With DFT-HSE06, we obtain for LaGaSe2 (Pmc21) a calculated energy band gap of 0.96 eV.
With DFT-PBEsol, we obtain for C substituting for B in Co2NiB (C2) (1 in 8) a unit-cell parameter a of 11.85 Å, a unit-cell parameter b of 4.095 Å, a cell length c of 8.453 Å, a mean dopant–neighbour distance over the 9 closest atoms of 2.123 Å and a volume change per atom of -0.348 %.
Calculations on Ba2PdCu3Sb4 (P-4m2) with DFT-r2SCAN yield a unit-cell parameter a of 4.723 Å and a cell length c of 10.70 Å.
Calculations on BiInTe$_{2}$ (R3m) with DFT-HSE06 yield a calculated smallest direct gap of 0.544 eV and a harmonic average of the effective mass of holes over crystal directions of 0.186 mₑ.
Calculations on a $\mathrm{Zn_{Al}}$ center in hcp Al (P6$_{3}$/mmc) (1 in 48) with r2SCAN+SOC yield a near-Fermi-level density of states (DOS, window half-width ≈ 0.4 eV) of 0.393 states/eV per atom.
With DFT-HSE06, we obtain for a $\mathrm{Rh_{Ti}}$ center (site 1 of 2) in γ-Ti$_{3}$O$_{5}$ (1 in 12) (remark: doubtful: the cell isn't fully relaxed) a ΔE$_{sub}$ of 4.96 eV.
Calculations on the (110) surface of Mg4In3Ga (P4/mmm) (6.8 Å film) with DFT-PBEsol yield a surface energy σ of 0.71 J m⁻².
Calculations on a $\mathrm{Ga_{Cu}}$ center in AlCuPt$_{2}$ (P4/mmm) (1 in 8) with rev-vdW-DF2 yield a near-Fermi-level density of states (DOS, window half-width ≈ 0.4 eV) of 0.217 states/eV per atom.
Calculations on SrCdSbBr (R-3m) with r2SCAN+D3(BJ) yield a unit-cell parameter a of 4.734 Å and a cell length c of 39.34 Å.
With DFT-PBEsol, we obtain for Cu$_{2}$MoTi$_{5}$ (100) (I4/mmm) (4.4 Å film) a near-Fermi-level density of states (DOS, window half-width ≈ 0.2 eV) of 1.441 states/eV per atom.
With GW (G0W0@r2SCAN), we obtain for CsBH$_{4}$ (001) (F-43m) (3.6 Å film) (remark: doubtful) a calculated energy band gap of 8.98 eV.
With DFT-r2SCAN, we obtain for Al$_{6}$Ag$_{2}$Ni$_{3}$Co (I4mm) a formation energy per atom of -0.43 eV per atom.